Compound  Case  Theory  Remark  Result
amorphous Al$_2$O$_3$ film surface with an areal OH density of 7.2/nm²  reaction O-H* + MoO2Cl2 → O-MoO2Cl* + HCl at a full inhibitor layer of iodoethane (bound by EtI + H* → C2H5* + HI; 4.5 per nm²), simulation cell cross-section 1.11 nm²  optB88-vdW//r²SCAN+rVV10  not checked against measurements; a higher saddle may lie on the way; an unconfirmed saddle; one patch of a glass that a learned potential made; the slab has a lower form  apparent barrier (transition state vs. separated reactants) -0.54 eV; activation energy E$_a$ referenced to the adsorbed state 0.50 eV
Ru (0001), bare  reaction Ru(dmbd)(CO)3 → C9H9O3Ru* + H* (by C-H scission; Ru(dmbd)(CO)3 = tricarbonyl(2,3-dimethylbutadiene)ruthenium) at a full inhibitor layer of 3-hexyne (bound by hexyne → C6H9* + ½ H2; 3.2 per nm²), simulation cell cross-section 1.57 nm²  rev-vdW-DF2//r²SCAN+rVV10  not checked against measurements; the inhibitors move aside, over an unknown barrier  apparent barrier (transition state vs. separated reactants) 1.82 eV; activation energy E$_a$ referenced to the adsorbed state 2.19 eV; inhibitor-induced shift in transition-state energy (inhibited minus uninhibited surface, each at its best site) 5.00 eV
amorphous Si$_3$N$_4$ with surface densities of 4.3 NH$_2$ and 4.3 NH per nm²  reaction RuO4 → RuO4* (in which the surface's Si-N bond parts) at a full inhibitor layer of HCOOH (bound by HCOOH + NH2* → CHO2* + NH3; 4.3 per nm²), simulation cell cross-section 1.16 nm²  optB88-vdW//r²SCAN+rVV10  not checked against measurements; from a constrained structure, not a true saddle; its edge-sharing tetrahedra may be unusually reactive; one patch of a glass that a learned potential made; other bonds change too; the slab has a lower form  apparent barrier (transition state vs. separated reactants) 3.10 eV; activation energy E$_a$ referenced to the adsorbed state 3.70 eV; inhibitor-induced shift in transition-state energy (inhibited minus uninhibited surface, each at its best site) 2.91 eV
W (110), bare  reaction MoCl5 → MoCl4* + Cl* at a full inhibitor layer of pentanenitrile (bound by BuCN → C5H8N* + ½ H2; 2.7 per nm²), less one molecule per cell,, simulation cell cross-section 1.48 nm²  optB88-vdW//r²SCAN+rVV10  not checked against measurements; from a constrained structure, not a true saddle  apparent barrier (transition state vs. separated reactants) -4.53 eV; inhibitor-induced shift in transition-state energy (inhibited minus uninhibited surface, each at its best site) 1.47 eV
bare Mo(110)  reaction MoOCl4 → MoOCl3* + Cl* at a full inhibitor layer of pyridine (bound by pyridine → C5H4N* + ½ H2; 4.6 per nm²), less one molecule per cell,, 1.54 nm² cell  r²SCAN+rVV10  not checked against measurements; from a constrained structure, not a true saddle; the inhibitors move aside, over an unknown barrier  apparent barrier (transition state vs. separated reactants) -3.97 eV
bare TiN(100)  reaction RuO4 → RuO3* + O* at a full inhibitor layer of HCOOH (bound by HCOOH → CHO2* + ½ H2; 5.6 per nm²), less one molecule per cell,, 1.78 nm² cell  r²SCAN+rVV10  not checked against measurements  apparent barrier (transition state vs. separated reactants) -4.09 eV; activation energy E$_a$ referenced to the adsorbed state 0.68 eV; inhibitor-induced shift in transition-state energy (inhibited minus uninhibited surface, each at its best site) 2.90 eV; energy of the adsorbed products relative to the separated reactants -4.15 eV
amorphous HfO2 with 6.7 OH per nm²  reaction Hf(NMe2)4 → HfC8H24N4(H)* (in which the surface's O-H bond parts, with what it took from the surface in brackets; Hf(NMe2)4 = tetrakis(dimethylamido)hafnium) at a full inhibitor layer of butylphosphonic acid (bound by BuPO3H2 + OH* → PC4H10O3* + H2O; 3.3 per nm²), less one molecule per cell,, 1.19 nm² cell  rev-vdW-DF2//r²SCAN+rVV10  not checked against measurements; from a constrained structure, not a true saddle; one patch of a glass that a learned potential made  apparent barrier (transition state vs. separated reactants) -0.73 eV; inhibitor-induced shift in transition-state energy (inhibited minus uninhibited surface, each at its best site) 1.14 eV
amorphous SiO2 with 4.1 OH per nm²  reaction [C2H3O2]* + HfCpCl3 → Cl* + [C2H3O2]Hf(C5H5)Cl2 (HfCpCl3 = trichloro(cyclopentadienyl)hafnium) at a full inhibitor layer of acetic acid (bound by AcOH + OH* → C2H3O2* + H2O; 3.4 per nm²), 1.45 nm² cell  optB88-vdW//r²SCAN+rVV10  not checked against measurements; an unconfirmed saddle; one patch of a glass that a learned potential made; the slab has a lower form  apparent barrier (transition state vs. separated reactants) -0.01 eV; activation energy E$_a$ referenced to the adsorbed state 1.04 eV
Cu (111), bare  reaction HfCp(NMe2)3 → Hf(C5H5)(NMe2)2* + NMe2* (HfCp(NMe2)3 = (cyclopentadienyl)tris(dimethylamido)hafnium) at a full inhibitor layer of butanethiol (bound by BuSH → C4H9S* + ½ H2; 6.1 per nm²), less one molecule per cell,, simulation cell cross-section 1.48 nm²  r²SCAN+rVV10  not checked against measurements; a surface atom is drawn up, over an unknown barrier; from a constrained structure, not a true saddle; its electronic state is in doubt  apparent barrier (transition state vs. separated reactants) 3.44 eV; activation energy E$_a$ referenced to the adsorbed state 4.21 eV; inhibitor-induced shift in transition-state energy (inhibited minus uninhibited surface, each at its best site) 4.22 eV
porous low-k organosilicate glass (SiCOH) with two methyl groups per three Si atoms (simulated as Si$_{27}$C$_{18}$O$_{45}$H$_{54}$)  reaction Si-CH3 + NH3 → Si-NH2 + CH4 of one molecule with one Si-CH3 bond, one site picked for a low-lying TS, d(Si–C) = 1.84 Å, attacked Si bound to 3 O + 1 C, leaving C to 3 H + 1 Si, ∠Si–C–X = 109°, 112°, 112°  PBE0-D3(BJ) on r²SCAN+rVV10 geometries  barely checked against measurements; the glass is a bond-switching model; probably about 0.2 eV too low, to judge by coupled cluster on molecules  E$_{TS}$ (vs. free gas + empty glass) 2.02 eV; energy barrier relative to the most stable pre-reaction complex at the bond 2.32 eV
a-SiCN:H (39 at.% H, Si$_{36}$N$_{22}$C$_{28}$H$_{54}$)  reaction Si-H + H2 → Si-H + H2 of one molecule with one Si-H bond, averaged over 3 representative bonds  rev-vdW-DF2 on r²SCAN+rVV10 geometries  barely checked against measurements; the glass is a bond-switching model; probably about 0.2 eV too low, to judge by coupled cluster on molecules  E$_{TS}$ (vs. free gas + empty glass) 2.49 eV; energy barrier relative to the most stable pre-reaction complex at the bond 2.56 eV
hydroxylated m-ZrO$_2$($\bar{1}$11) with 4.5 bridging OH/nm²  reaction O-H* + Ru(EtCp)2 → O-Ru(EtCp)* + EtCpH (Ru(EtCp)2 = bis(ethylcyclopentadienyl)ruthenium) at a full inhibitor layer of (dimethylamino)trimethylsilane (bound by SiMe3(NMe2) + H* → SiC3H9* + C2H7N; 3.0 per nm²), simulation cell cross-section 1.33 nm²  HSE06-D3(BJ)//r²SCAN+rVV10  not checked against measurements; from a constrained structure, not a true saddle  apparent barrier (transition state vs. separated reactants) 5.57 eV; activation energy E$_a$ referenced to the adsorbed state 6.22 eV; inhibitor-induced shift in transition-state energy (inhibited minus uninhibited surface, each at its best site) 4.79 eV